Simulation summary

Mo2N [R-3m], [0001] axis strained uniaxially by +1.5% by GGA-PBEsol → DOS near E_F (about ±0.2 eV) 0.559 states/eV per atom, ⟨v_F⟩ 4.093 10⁵ m/s, energy relative to the unstrained structure 2.849 meV per atom, σ_uniaxial (tensile > 0) 5.617 GPa
Hf3Nb3C4 [P3m1], pressurized to 12 GPa by r2SCAN meta-GGA → DOS near E_F (about ±0.2 eV) 0.521 states/eV per atom